First-principles data

Task: estimate the rMS-RPBEl result for Cd2Hg2STe3 (P3m1) (+1% biaxial strain in the (0001) plane).
Answer: E_strained − E_unstrained 1.185 meV per atom and mean in-plane normal stress in the tension-positive convention 0.659 GPa

Q: What does GAM give for Sr3Ru2Se7 (strontium ruthenium selenide) (I4/mmm)?
A: The average DOS within approximately ±0.4 eV of the Fermi level is 0.695 states/eV per atom.

Q: What does r2SCAN meta-GGA give for PtAuAg10 (Cm) (+0.8% uniaxial strain along [010])?
A: The longest Au–X distance (X = first-shell neighbor) is 2.921 Å and the mean ε_trans is -0.221 %.

Q: What does r²SCAN+D3(BJ) give for C2I4O2Pt2 (C2/c) (-1.5% equibiaxial strain in (001))?
A: The cell volume per atom is 29 Å^3/atom.

Task: estimate the HSE06+D3 result for paraelectric thiourea (CH4N2S) (pressure: 2 GPa).
Answer: computed band-gap energy 4.4 eV

Task: estimate the HSE06 hybrid DFT result for Cs3SeO4F (I4/mcm).
Answer: crystallographic density Dx 4.473 g/cc, ⟨dNN⟩ 2.250 Å, unit-cell parameter a 8.207 Å, c-axis length 12.36 Å and mean first-shell distance at the Cs site 3.214 Å

Task: estimate the DFT-LDA result for As4GeS8 (F-43m).
Answer: E_f -0.2 eV/atom

Task: estimate the PET-OMAD-S (machine-learned potential) result for Cd3Zn5S6Te2 (P3m1).
Answer: E_f -0.6 eV/atom

Task: estimate the PET-OMat-S+D3(BJ) (machine-learned potential) result for Sr2Ni3O8 (C2/m).
Answer: bulk modulus 107 GPa

Task: estimate the MS1 result for Cu2GeTe3 (Cm) (Cm atomic arrangement) (remark: doubtful: it includes the strain energy of another functional's geometry).
Answer: energy difference ΔE with respect to the Imm2 ordered configuration 41.43 meV per atom

Task: estimate the DFT (PBEsol) result for Na2AuGaF6 (sodium gold gallium fluoride) (C2/m) (remark: doubtful).
Answer: hole effective mass mh* harmonically averaged over directions 4.796 m0

Q: What does PET-OMat-S (machine-learned potential) give for KH (Fm-3m)?
A: The modulus of rigidity (Hill average) is 10.41 GPa, the polycrystalline Young's modulus (Hill) is 24.79 GPa, the elastic stiffness coefficient c11 is 28.06 GPa, the elastic stiffness coefficient c12 is 6.04 GPa, the elastic stiffness coefficient c44 is 10.02 GPa and the Poisson's ratio νH in the Hill approximation is 0.191.

Task: estimate the MACE-MPA-0 (machine-learned potential) result for intermetallic ZrCu6Al (P4/mmm).
Answer: cell volume per atom 14 Å^3/atom

Task: estimate the r²SCAN+D3(BJ) result for ZrTi3S8 (zirconium titanium sulfide) (R-3m).
Answer: electron effective mass m* 0.53 m0

Q: What does r²SCAN+D3(BJ) give for TaSn2S4Se2 (P3m1) (remark: doubtful: it includes the strain energy of another functional's geometry)?
A: The E_f is -0.5 eV/atom.

Task: estimate the PBEsol+DMFT result for La2PdNiSb2 (lanthanum palladium nickel antimonide) (P-6m2).
Answer: largest screened d-shell local moment in the paramagnetic phase 0.037 μB, max. instantaneous d moment 0.963 μB and quasi-particle mass in units of the bare band mass 1.054

Q: What does DFT (PBEsol) give for Ru3Ni3GeSi5 (P4mm)?
A: The cell volume per atom is 12 Å^3/atom.

Q: What does r²SCAN+D3(BJ) give for C2H6S6 (P21/c)?
A: The hole effective mass mh* harmonically averaged over directions is 2.956 m0.

Q: What does r2SCAN meta-GGA give for V8N (vanadium nitride) (P42/mnm)?
A: The elastic stiffness coefficient c33 is 345.3 GPa, the elastic stiffness coefficient c44 is 53.37 GPa, the Poisson's ratio νH in the Hill approximation is 0.357, the polycrystalline P-wave velocity is 6.980 km s⁻¹, the isotropic aggregate VS is 3.293 km s⁻¹ and the Debye temperature from elastic constants is 476.9 K.

Q: What does HSE06 hybrid DFT give for CdCr2GeO6 (R3) (in the unit cell of CdCr2SnO6)?
A: The largest local magnetic moment (spin contribution) is 2.701 μB.

Q: What does rVV10 give for VWS4 (vanadium tungsten sulfide) (C2/m)?
A: The mean bond length between the W site and its 6 nearest neighbours is 2.425 Å.

Task: estimate the r2SCAN meta-GGA result for intermetallic Rh3Ru5 (P2/m) (pressure: 4 GPa).
Answer: unit-cell parameter a 4.636 Å, cell parameter along the b axis 2.666 Å, c-axis length 8.860 Å, crystallographic density Dx 12.54 g/cc, ⟨dNN⟩ 2.659 Å and distance from ruthenium to the closest atom in its first coordination shell 2.652 Å

Task: estimate the HSE06 hybrid DFT result for Sc5BiSe4 (scandium bismuth selenide) (Immm) (ε_biax = +1% in the (001) plane, all other strains zero).
Answer: average DOS within approximately ±0.2 eV of the Fermi level 0.471 states/eV per atom

Q: What does PET-MAD-S 1.6 (machine-learned potential) give for intermetallic TiMo3Al8 (Pm)?
A: The E_f is -0.1 eV/atom.